Simulation summary

Compound; Space group; Case; Functional; Remark; Highest phonon wavenumber at q = 0 (without LO–TO splitting) [cm-1]
vanadium nickel silicide (V2NiSi2); Immm, orthorhombic; -; HSE; without LO-TO splitting; 557
Sc4Au3In; R-3m; +2% biaxial strain in the (10-10) plane; GGA-PBEsol; without LO-TO splitting; 223
Gd3KNa2S6; C2/m; -; SevenNet-0 (machine-learned potential); without LO-TO splitting; 263
ZnHgSSe; R3m, rhombohedral; -1% biaxial strain in the (0001) plane; PET-OMAD-S (machine-learned potential); without LO-TO splitting; 296